At the PET-OMat-S (machine-learned potential) level, GaVGe [P3112] shows a shear modulus (Hill average) of 74.12 GPa, a Young's modulus (Hill average) of 186.0 GPa, an elastic constant C11 of 223.1 GPa, an elastic constant C12 of 44.00 GPa, an elastic constant C13 of 80.17 GPa and an elastic constant C33 of 306.7 GPa. According to PET-MAD-S 1.6 (machine-learned potential), Al4SnSe8 [R3m] has a shear modulus (Hill average) of 25.80 GPa, a Young's modulus (Hill average) of 67.42 GPa, an elastic constant C11 of 105.1 GPa, an elastic constant C12 of 38.79 GPa, an elastic constant C13 of 28.34 GPa and an elastic constant C33 of 121.5 GPa. At the MACE-MPA-0 (machine-learned potential) level, Mn4OsGe [Cmmm] shows a shear modulus (Hill average) of 87.83 GPa, a Young's modulus (Hill average) of 227.3 GPa, a Poisson's ratio (Hill average) of 0.294, a longitudinal speed of sound in a polycrystal of 5.213 km/s, a transverse speed of sound in a polycrystal of 2.815 km/s and an elastic Debye temperature of 408.0 K. According to SevenNet-l3i5 (machine-learned potential), Pt8Nb3Zr [Immm] has a shear modulus (Hill average) of 46.12 GPa, a Young's modulus (Hill average) of 129.2 GPa, a Poisson's ratio (Hill average) of 0.401, a longitudinal speed of sound in a polycrystal of 4.202 km/s, a transverse speed of sound in a polycrystal of 1.709 km/s and an elastic Debye temperature of 224.4 K.